Calculated properties

- CaGa₂GeN₄ [I4̄2m, No. 121]: hybrid DFT (HSE06) calculated band gap 2.88 eV